Computed values

With DFT-r2SCAN, we obtain for Cu5PO4Te (space group P4/nmm) a hole mass (harmonic mean over directions) of 0.705 m_e.
Calculations on triclinic C14H18Br2N2Pd (space group P-1, triclinic) with HSE06+D3(BJ) (remark: doubtful) yield a hole mass (harmonic mean over directions) of 4.136 m_e.
With TASK, we obtain for trigonal indium selenoiodide (space group P3m1, trigonal) (in the InSeBr lattice) a hole mass (harmonic mean over directions) of 0.696 m_e.
Calculations on trigonal Hf3Br2Cl4 (space group P3m1, trigonal) (-2.25% (0001) biaxial strain) with rev-vdW-DF2 yield a hole mass (harmonic mean over directions) of 0.538 m_e and a mean in-plane stress, positive in tension of -4.135 GPa.
Calculations on triclinic C10H18Br2N4S2Sn (space group P-1, triclinic) (-1.2% [010] uniaxial strain) with optB88-vdW (remark: doubtful: the cell's symmetry or starting geometry may have kept it from a lower structure) yield a hole mass (harmonic mean over directions) of 4.395 m_e.
Calculations on monoclinic InHgAgTe3 (space group Cm, monoclinic) with LMBJ (remark: doubtful) yield a hole mass (harmonic mean over directions) of 0.162 m_e.
Calculations on C4H20B4Cl2N2O6 (space group P-1) with rVV10 (remark: doubtful) yield a hole mass (harmonic mean over directions) of 6.978 m_e.
With DFT (LDA), we obtain for C6H4F4Br2N2 (space group P-1) (remark: doubtful) a hole mass (harmonic mean over directions) of 1.403 m_e.
With mBEEF, we obtain for monoclinic benzene (C6H6) (remark: doubtful) a hole mass (harmonic mean over directions) of 3.037 m_e.
With DFT-PBEsol, we obtain for monoclinic ordered In0.2Al0.8As0.2P0.2Sb0.6 (space group Cm, monoclinic) (remark: doubtful) a hole mass (harmonic mean over directions) of 0.178 m_e.
With DFT-r2SCAN, we obtain for Hf3ZrO8 (space group P-4m2) (remark: doubtful) a hole mass (harmonic mean over directions) of 1.252 m_e.
Calculations on rhombohedral Ca4N2HBr (space group R-3m, rhombohedral) with DFT-r2SCAN (remark: doubtful) yield a hole mass (harmonic mean over directions) of 3.772 m_e.
With rev-vdW-DF2, we obtain for CdSb2S4 (space group R-3m) a hole mass (harmonic mean over directions) of 1.066 m_e.
With DFT (LDA), we obtain for monoclinic C4O2S4 (space group P2_1/c, monoclinic) (at 0.5 gigapascals) a hole mass (harmonic mean over directions) of 3.595 m_e.
Calculations on SrCaZnP2 (space group Cmc21) with DFT-PBEsol yield a hole mass (harmonic mean over directions) of 0.326 m_e, a shear modulus (Hill average) of 35.80 GPa, a Young's modulus (Hill average) of 88.38 GPa, a Poisson's ratio (Hill average) of 0.234 and a longitudinal speed of sound in a polycrystal of 5.249 km/s.
Calculations on MoSeTe (space group Cm) (-1.5% biaxial strain in the (100) plane) with DFT (LDA) (remark: doubtful) yield a hole mass (harmonic mean over directions) of 1.623 m_e.
With LAK, we obtain for rhombohedral SnMnTl4F12 (space group R-3m, rhombohedral) (at 6 gigapascals) a hole mass (harmonic mean over directions) of 1.648 m_e and a largest spin moment on one atom of 2.778 μB.
Calculations on orthorhombic C5H3I2N (space group Fmm2, orthorhombic) with rVV10 yield a hole mass (harmonic mean over directions) of 0.950 m_e.
With SOGGA11, we obtain for Ga3Al2P4As (space group R3m) (on the lattice of In3Al2P4As) a hole mass (harmonic mean over directions) of 0.159 m_e.
With DFT-r2SCAN, we obtain for monoclinic Ag2InYBa2S2Se4 (space group C2/m, monoclinic) ([100] axis strained by +1.5%, remaining dimensions unchanged) a hole mass (harmonic mean over directions) of 0.526 m_e, an energy relative to the unstrained cell of 1.264 meV/atom and a uniaxial stress, positive in tension of 1.034 GPa.
With WC, we obtain for tetragonal CuLi2PS4 (space group I-42m, tetragonal) a hole mass (harmonic mean over directions) of 1.871 m_e.
With DFT (LDA), we obtain for CsF (space group Fm-3m) (on the lattice of TlF) a hole mass (harmonic mean over directions) of 1.160 m_e.
Calculations on tetragonal AlGeTaO6 (space group P4_2nm, tetragonal) with DFT-r2SCAN yield a hole mass (harmonic mean over directions) of 1.623 m_e.
Calculations on orthorhombic PtSnSe4 (space group Imma, orthorhombic) with SCAN yield a hole mass (harmonic mean over directions) of 0.519 m_e.